DFT results

At the r²SCAN level, Bi-doped Σ3 (112)[11̄0] symmetric tilt grain boundary of fcc Cu (Cu-site substitution, d = 2.0 Å from the GB plane, GB area per solute 0.63 nm²) (remark: this method missed its lab check) shows a segregation energy from a substitutional site in bulk Cu (negative if bound) of -0.11 eV.